Computed values

[r2SCAN+rVV10] α-cristobalite SiO2(101) with 4.9 single silanols per nm², reaction La-O-H* + HfCl4 → La-O-HfCl3* + HCl (next cycle's ligand exchange; following O-H* + LaCp3 → O-La(C5H5)2* + CpH and then O-La(C5H5)2* + H2O → O-La(C5H5)(OH)* + CpH and then O-La(C5H5)(OH)* + H2O → O-La(OH)2* + CpH; the grafted La is bonded to two O and two OH of the surface), 1.63 nm² cell (remark: other bonds change too; the reference surface relaxed to a lower form): zero-point energy correction to the activation energy from the adsorbed state = -0.13 eV, ZPE contribution to the saddle-point energy relative to the separated reactants = -0.07 eV, zero-point energy correction to the reaction energy from the separated reactants to the separated products = -0.10 eV
[HSE06 on r2SCAN+rVV10 geometries] baddeleyite-type (P21/c) HfO2 with 12.5% Mo substitution and 6.25% charge-compensating vacancies, both as a share of cation sites, no applied stress, one SQS realization with cell contents Hf26Mo4O64 (remark: not checked against measurements): E − E_Pca2_1 = -66.0 meV per formula unit
[ωB97M-V/SMD//B3LYP-D4] aqueous cleavage of the Si-N bond of SiF2-NH in the ring SiF2NH(SiH2NH)2 (a cluster model of silicon nitride) by HF with H3O⁺, associative route in 1 M pre-associated etchant with 3 extra explicit solvent waters (remark: this method missed its lab check; rough, as its top isn't a saddle; ωB97M-V's Si-N barriers are far below those from measured etch rates): in vacuo electronic energy contribution to the free energy of activation at 25 °C = -105.1 kJ mol⁻¹, implicit solvation contribution to the free energy barrier at 25 °C = 63.0 kJ mol⁻¹, ΔZPVE term in ΔG‡ (25 °C) = 16.7 kJ mol⁻¹, thermal contribution to the activation enthalpy (excluding zero-point energy) at 25 °C = 2.3 kJ mol⁻¹, entropic component of the activation free energy (−TΔS, 25 °C) = 52.3 kJ mol⁻¹
[DD-RSH-CAM] anatase titanium dioxide (I4_1/amd, tetragonal), As-for-Ti substitution (remark: this charge state isn't settled): dNN(As–O) at q = +1 = 1.81 Å, off-centre displacement of the As atom at charge +1 = 0.00 Å, dNN(As–O) at q = -1 = 2.04 Å, off-centre displacement of the As atom at charge -1 = 0.00 Å
[r2SCAN meta-GGA] PtScSi (Pnma, orthorhombic), relaxed using the r2SCAN functional, b the shortest axis and c the longest: ρ₀λ product along a (constant mean free path approximation) = 25.2 ×10⁻¹⁶ Ω m², (ρ₀λ)_b, constant mean free path = 10.2 ×10⁻¹⁶ Ω m², ρλ along the c axis at constant λ = 31.9 ×10⁻¹⁶ Ω m², resistivity scaling figure of merit ρλ (constant-λ approximation, from orientation-averaged σ) = 17.7 ×10⁻¹⁶ Ω m²
[ωB97X-D3(BJ)] gaseous GeCl2(C2H4)⁻, doublet, anion of: dichloro(ethylene)germanium: zero-point energy EZP = 1.441 eV
[harmonic transition-state theory on r2SCAN+rVV10//rev-vdW-DF2] CH3Cl* → CH3* + Cl* on Rh(111) (remark: the same calculation in rev-vdW-DF2 missed its lab check on barriers; the slab's lower magnetic state isn't used): log10 of the forward rate constant in s⁻¹ at 200 °C = 4.9, log10 of the forward rate constant in s⁻¹ at 300 °C = 6.4, log10 of the forward rate constant in s⁻¹ at 400 °C = 7.4, log10 of the backward rate constant in site⁻¹ s⁻¹ at 300 °C and unit coverages = -6.6, log10 of the reactive uptake coefficient per gas-surface collision at T = 300 °C = -2.4
[GGA-PBEsol] anatase TiO2:La,F (1 La replacing Ti, 1 F replacing O, 16-formula-unit cell), lowest-energy config. found, stress = 0, SG Pm, ideal anatase axes a ≤ b (remark: not checked against measurements; includes local shifts around the defects): average a-axis polar displacement of titanium atoms = 0.013 Å, b component of the average Ti polar displacement = 0.000 Å, mean Ti polar displacement along the c axis = 0.000 Å
[HSE06-D3(BJ)//r2SCAN+rVV10] hydroxylated monoclinic HfO2(-111), with 2.3 terminal OH and 2.3 bridging OH per nm², reaction OH* + aniline → NHPh* + H2O (surface group's replacement), 1.31 nm² cell (remark: not checked against measurements): pre-reaction adsorption energy, negative when bound = -1.67 eV, reaction energy with both reactants and products at infinite separation = 0.02 eV, best-site reaction energy including product desorption, from separated reactants to separated products (best of the sites found) = -0.04 eV, reaction energy excluding product desorption (separated reactants to adsorbed products) = -1.07 eV, desorption energy of the gas-phase product = 1.09 eV
[PBE0-D3(BJ)] gas-phase reaction InCpCl2 → InCl2 + Cp: smallest In-C interatomic distance to the leaving ligand in the reactant = 2.307 Å, maximum In–C bond distance to the dissociating ligand in the undissociated reactant = 3.280 Å, total Wiberg-Mayer bond order to the leaving ligand = 1.02, q_Bader(leaving ligand) in the reactant = -0.34 e, electronic dissociation energy with fragments kept at their geometries in the reactant = 247 kJ mol⁻¹
[PBEsol on r2SCAN+rVV10 geometries] freestanding (101)-oriented tetragonal ZrO2 (P42/nmc) thin film with a thickness of 5 cation layers, indexing cell 3.6 Å × 3.6 Å × 5.2 Å, H2O uptake of 2 per 45 Å² per side (remark: not checked against measurements; sensitive to the arrangement of H): abs(E_vac(top face) − E_vac(bottom face)) = 0.00 eV
[r2SCAN-D4//ωB97X-D3(BJ)] gas-phase electron–SiF3(NH3) collision process yielding the SiF2(NH3)⁺ fragment ion, a neutral F atom and 2 free electrons (remark: not checked against measurements): thermochemical onset at 0 K = 12.29 eV
[RPBE//rev-vdW-DF2] adsorbed SiI3 on tetragonal MoSi2(112) (Si termination, Si precoverage 7.3 nm⁻²), surface cell area 1.24 nm² (remark: the same calculation in rev-vdW-DF2 missed its lab check on clean surfaces; the surface itself rearranges; the layer rearranges into a lower form than its reference; the search may have missed a lower arrangement of the layer): formation energy relative to HI(g), SiH4(g) and H2(g) = -2.06 eV, coverage-induced change in adsorption energy from the clean surface (positive if weaker) = 0.34 eV
[r2SCAN meta-GGA] indium phosphide (F-43m, cubic), ordered substitutional alloy with S occupying 1/8 of the P sites, charge-neutral In8P7S cell with F-43m symmetry, sheared on the (111) plane in the [11-2] direction, remaining stresses relaxed to zero: length of the most stretched In–P bond at 17.5% shear strain = 2.574 Å, length of the most stretched In–P bond at 21% shear strain = 2.579 Å, length of the most stretched In–P bond at 24.5% shear strain = 2.584 Å, length of the most stretched In–P bond at 28% shear strain = 2.591 Å, length of the most stretched In–P bond at 31.5% shear strain = 2.598 Å, length of the most stretched In–P bond at 35% shear strain = 2.607 Å
[r2SCAN+rVV10] unsupported (111) nanosheet comprising 5 cationic layers of orthorhombic Pca21-Hf0.5Zr0.5O2, [001] polar axis, Hf and Zr on alternating atomic planes, HF adsorbed on both surfaces at 1 per 45 Å² each (remark: not checked against measurements): effective coordination number in cation layer 1, counted from the positively polarized surface = 5.9, effective coordination number in cation layer 2, counted from the positively polarized surface = 6.7, effective coordination number in cation layer 3, counted from the positively polarized surface = 6.6, effective coordination number in cation layer 4, counted from the positively polarized surface = 6.5, effective coordination number in cation layer 5, counted from the positively polarized surface = 6.0
[harmonic transition-state theory on r2SCAN+rVV10//rev-vdW-DF2] scission of surface-bound CCCCC into surface-bound CCC and C2 on the Al/Rh termination of RhAl(110) (remark: the same calculation in rev-vdW-DF2 missed its lab check on barriers): log10 of the forward rate constant in s⁻¹ at 200 °C = -4.2, log10 of the forward rate constant in s⁻¹ at 300 °C = -1.3, log10 of the forward rate constant in s⁻¹ at 400 °C = 0.7, log10 of the backward rate constant in site⁻¹ s⁻¹ at 300 °C and unit coverages = 1.5
[scalar-relativistic r2SCAN] free pair of neutral phosphorus and zinc atoms, lowest-energy spin-unrestricted solution found: expectation value of the S² operator with the atoms 0.5 Å apart = 0.76, expectation value of the S² operator with the atoms 0.6 Å apart = 0.75, expectation value of the S² operator with the atoms 0.7 Å apart = 0.76, expectation value of the S² operator with the atoms 0.8 Å apart = 0.76, expectation value of the S² operator with the atoms 0.9 Å apart = 0.76, expectation value of the S² operator with the atoms 1 Å apart = 0.76
[ωB97M-V//ωB97X-D3(BJ)] the gas-phase dissociative ionization e⁻ + La(OMe) → La + OCH3⁺ (rearranged) + 2 e⁻ (remark: not checked against measurements; an atom's spin-orbit lowering may be too small): thermochemical onset at 0 K = 12.09 eV
[r2SCAN+rVV10//rev-vdW-DF2] the reaction Ti(NH2)F2* → TiF2* + NH2* on N/Ti-terminated TiN(100) (remark: the same calculation in rev-vdW-DF2 missed its lab check): activation energy (Ea) relative to the adsorbed reactant state = 1.40 eV
[PBE0-D3(BJ) on r2SCAN+rVV10 geometries] Si40C44H60 model of a-SiC:H at 42 at% H, reaction Si-H + NH3 → Si-NH2 + H2 of one molecule with one Si-H bond, at one 1.49 Å bond picked as typical, with the attacked Si bonded to 1 H, 2 C and 1 Si, and the leaving H to 1 Si (remark: barely checked against measurements; the glass is a bond-switching model; probably about 0.2 eV too low, to judge by coupled cluster on molecules): E(TS) − E(free molecule) − E(empty glass) = 1.84 eV, barrier height from the molecule's lowest-energy configuration adjacent to the bond = 1.98 eV
[r2SCAN meta-GGA] low-density amorphous InGaZnO4 (5.53 g/cm³), O atom (bonded to 1 In, 2 Ga and 1 Zn at 1.88 to 2.23 Å), no defects, quench #2 (remark: such values missed their lab check; a learned potential made the glass): nuclear quadrupole coupling constant C_Q of ¹⁷O = 2.90 MHz, electric field gradient asymmetry parameter = 0.66
[GGA-PBEsol] a 2-atom W cluster on bare tetragonal W2N(001), of the β-Mo2N type (remark: the surface is metastable, as it has a lower form; the same calculation in r2SCAN+rVV10 missed its lab check; reactions weren't searched for, so a lower one may exist): ΔE (surface-bond-breaking vs lowest-energy intact configuration) = -2.66 eV
[ωB97M-V/SMD//B3LYP-D4] reaction of HF with Si(OH)2F–OSi(OH)3 (model compound for SiO2) that cleaves the Si–O linkage in aqueous solution, 3 added explicit waters, c(etchant) = 1 mol/L, along the associative path (remark: this method missed its lab check): in vacuo electronic energy contribution to the free energy of activation at 25 °C = -43.4 kJ mol⁻¹, implicit solvation contribution to the free energy barrier at 25 °C = 5.4 kJ mol⁻¹, ΔZPVE term in ΔG‡ (25 °C) = 15.1 kJ mol⁻¹, thermal contribution to the activation enthalpy (excluding zero-point energy) at 25 °C = -5.8 kJ mol⁻¹, entropic component of the activation free energy (−TΔS, 25 °C) = 65.8 kJ mol⁻¹
[DFT-LDA] polar orthorhombic (space group No. 29) ZrO2 co-substituted with Y (6.25% of cation sites) and Ti (3.12% of cation sites) plus compensating O-site vacancies (1.56% of O sites), stress-free, one Zr29Y2TiO63 SQS, homogeneous ferroelectric reversal, oxygen shifting across the cation planes via the Pbcm phase (remark: the same calculation in r2SCAN+rVV10 missed its lab check; real films switch at far lower fields): forward intrinsic coercive field (maximum-slope estimate from the switching path) = 14.7 MV/cm, Ec,int from the path's maximum slope, backward direction = 15.4 MV/cm